First-principles data

We ran r2SCAN meta-GGA on Au₃InSb [Pmmn] and found that its crystal density is 12.82 g cm⁻³, its average nearest-neighbour interatomic distance is 2.808 Å, its unit-cell edge length a is 3.930 Å, its cell parameter along the b axis is 5.638 Å, its c-axis lattice parameter is 9.676 Å and its average bond length from Sb to its 8 closest atoms is 2.973 Å.

When the (110) surface of CrMn2Si [P4/mmm] (7.9 Å film) is calculated with DFT (PBEsol) (remark: doubtful), the net magnetization is 0.19 μB per atom.

When Ir_Se (site 2 of 2) in ε-GaSe (25% Ir doping) is calculated with HSE06+D3(BJ), the total magnetic moment per cell is 1 Bohr magnetons.

When the (101) surface of BaMg [P4/mmm] (12.1 Å film) is calculated with HSE06 hybrid DFT (remark: doubtful: it includes the strain energy of another functional's geometry), the E_surf is 0.41 J m⁻².

We ran vdW-DF-C09 on Y5Ir2O12 [C2/m] and found that its density of states within about 0.4 eV of the Fermi energy is 0.381 states/eV per atom and its maximum spin magnetic moment on a single atom is 0.000 Bohr magnetons.

When I substituting for Te in TiCu3Te3Se [R3m] (1 in 12) is calculated with DFT-LDA, the density of states within about 0.4 eV of the Fermi energy is 0.592 states/eV per atom.

We ran r2SCAN meta-GGA on Se_Te⁰ in a sheet of In₂SSeTe (35-atom host supercell, chemical potentials taken from the elemental phases) and found that its ΔEf is -0.70 eV.

We ran HSE06 hybrid DFT on Ag_Mg in Cu₄MgPt [F4̄3m] (site fraction 1/4) and found that its substitution energy is 1.21 eV.

We ran DFT (PBEsol) on Pd_Co (site 1 of 2) in Co₆NbW [P6̄m2] (site fraction 1/18) and found that its substitution energy is 0.37 eV.

When a neutral Ga vacancy (site 1 of 3) in Ga3AlP2As2 [Pm] (32-atom cell) is calculated with r2SCAN meta-GGA (remark: doubtful: the moment doesn't fit the electron count, so bands are partly filled on this k-mesh), the calculated largest eigenvalue gap in the neighborhood of the Fermi level is 1.192 eV and the calculated energy gap between occupied and unoccupied states is 0.000 eV.

When a freestanding sheet of GaInS₂ [P6₃mc] (1L) is calculated with vdW-DF-cx (remark: doubtful), the conduction band minimum below the vacuum level is 4.32 eV.

When Cs2LiAgCl4 [P4mm] is calculated with r2SCAN meta-GGA, the optical reflectivity at a wavelength of 589 nm is 7.428 %, the 589 nm refractive index is 1.749, the 589 nm extinction coefficient is 0.000, the 193 nm refractive index is 2.152 and the 193 nm extinction coefficient is 0.162.

We ran vdW-DF-C09 on the (001) surface of Ca3InN3 [Cmcm] (10.0 Å film) and found that its conduction band minimum below the vacuum level is 2.84 eV.

When Bi_Si in Ag₂MgS₄Si [I4̄2m] (site fraction 1/4) is calculated with r2SCAN meta-GGA, the unit-cell edge length a is 5.519 Å, the c-axis lattice parameter is 11.80 Å, the mean dopant-site bond length (CN = 4) is 2.590 Å and the change in average atomic volume is 3.627 %.

We ran MS0 on the (100) surface of Ga3PAs2 [C2] (17.8 Å film) and found that its conduction band minimum below the vacuum level is 4.01 eV.

We ran HSE06 hybrid DFT on HfZrSe4 [Pc] and found that its calculated band gap is 1.39 eV.

When Ga_Si (site 4 of 5) in GeSi₇W₄ [P4mm] (site fraction 1/28) is calculated with r2SCAN+SOC, the density of states within about 0.4 eV of the Fermi energy is 0.161 states/eV per atom.

We ran rev-vdW-DF2 on Hf2Zn2Ga [Cmmm] (remark: doubtful: it includes the strain energy of another functional's geometry) and found that its E_f is -0.31 eV per atom.

We ran DFT (PBEsol) on Co₃Cu₆Ni₄Rh [Pm] and found that its average bond length from Co to its 12 closest atoms is 2.493 Å and its average bond length from Rh to its 12 closest atoms is 2.523 Å.

When As₃MoNb [Cm] is calculated with DFT (PBEsol), the volume is 17.6 Å³/atom.

When Mg_Co in orthorhombic CoSe₂ [Pnnm] (site fraction 1/8) is calculated with HSE06 hybrid DFT (remark: doubtful: this method may have relaxed the cell to another structure than the given one), the density of states within about 0.4 eV of the Fermi energy is 0.481 states/eV per atom.

When Ag₂Ba₂O₂Se₂Zn [I4/mmm] is calculated with r2SCAN meta-GGA, the volume is 20.1 Å³/atom.

When the (110) surface plane of LaPd₂Sn₂ [C2/m] (13.0 Å thick film) is calculated with HSE06 hybrid DFT, the workfunction is 4.48 eV.

When perovskite H₃LiNi is calculated with DFT-LDA, the density of states within about 0.4 eV of the Fermi energy is 0.152 states/eV per atom.

We ran DFT (PBEsol) on the (0001) surface plane of AlMg₂Pd [P6₃/mmc] (8.6 Å thick film) and found that its workfunction is 3.02 eV.

When Mg5Ag6Pb [C2/m] is calculated with r2SCAN meta-GGA, the volume is 18.9 Å³/atom.

We ran DFT (PBEsol) on a freestanding sheet of MoNbS₄ (with +4% equibiaxial strain applied in the sheet plane) and found that its workfunction is 6.16 eV.

When H₆IrNaRa [F4̄3m] is calculated with r2SCAN+rVV10, the calculated largest eigenvalue gap in the neighborhood of the Fermi level is 3.494 eV and the calculated energy gap between occupied and unoccupied states is 3.494 eV.

When Cu₂Y₃ [Cmmm] is calculated with DFT (PBEsol) (remark: without LO-TO splitting), the ω_max(Γ) is 184 cm⁻¹.

When CoGe₈NiPd₂ [C2] is calculated with PET-OMat-S (machine-learned potential), the volume is 16.4 Å³/atom.

When the (100) surface plane of Al₄As₃GaSb₂ [I4̄m2] (8.3 Å thick film) is calculated with DFT (PBEsol), the conduction band minimum below the vacuum level is 4.23 eV.

When Bi_Ti (site 1 of 4) in N₈NbTi₇ [R3̄m] (14.3% Bi doping) is calculated with AM05, the density of states within about 0.4 eV of the Fermi energy is 0.375 states/eV per atom.